Task: estimate the r2SCAN+U result for Mn3 Na2 O7 (P1̄) (remark: the magnetic order is undecided).
Answer: largest local moment 2.60 Bohr magnetons, saturation magnetization 0.76 T and FM stabilisation energy against the most favourable competing order 0.0 meV per magnetic atom